Calculated properties

[r2SCAN] beta-silicon nitride, B–C complex (B(Si)–C(N)), +2 charge state, on the 3-fold coordinated N site (N–Si = 1.73 Å) (remark: such values missed their lab check): initial-state N 1s binding-energy shift from the perfect crystal (one atom 1.9 Å from the defect's centre) = 1.74 eV, initial-state N 1s binding-energy shift from the perfect crystal (one atom 2.0 Å from the defect's centre) = 1.39 eV, initial-state N 1s binding-energy shift from the perfect crystal (one atom 2.2 Å from the defect's centre) = 3.60 eV, initial-state N 1s binding-energy shift from the perfect crystal (one atom 2.3 Å from the defect's centre) = 1.11 eV, initial-state Si 2p binding-energy shift from the perfect crystal (one atom 2.5 Å from the defect's centre) = 0.89 eV, initial-state Si 2p binding-energy shift from the perfect crystal (one atom 2.7 Å from the defect's centre) = 0.79 eV
[r2SCAN] wurtzite aluminum nitride, Ge at the Al position, charge state +1 (remark: such values missed their lab check): initial-state N 1s binding-energy shift from the perfect crystal (mean over 4 atoms 1.9 Å from the defect's centre) = 1.40 eV, initial-state N 1s binding-energy shift from the perfect crystal (one atom 3.1 Å from the defect's centre) = 0.50 eV
[r2SCAN] wurtzite gallium nitride (P63mc), F–vacancy complex (F(N)–V(Ga)), charge state -1 (remark: such values missed their lab check): initial-state N 1s binding-energy shift from the perfect crystal (mean over 3 atoms 2.7 Å from the defect's centre) = -1.88 eV, initial-state N 1s binding-energy shift from the perfect crystal (mean over 2 atoms 3.7 Å from the defect's centre) = 0.04 eV, initial-state N 1s binding-energy shift from the perfect crystal (mean over 2 atoms 3.9 Å from the defect's centre) = 0.03 eV